Within r²SCAN+rVV10, a top Hf atom (originally bonded to 5 F and 1 O) carrying 2 NMe2 (the surface has 2 F fewer) on a-HfO2 with 6.7 F/nm² (1.19 nm^2 surface supercell) (remark: one patch of a glass that a learned potential made; the surface is metastable, as it has a lower form) is found to have a net Bader charge on the Hf atom of 2.71 e, a total Bader charge of the ligands of -1.12 e, an outward relaxation of the Hf atom of 0.11 Å, a shortest surface bond of the Hf atom of 2.00 Å and a number of unbroken bonds between the Hf atom and the surface of 3.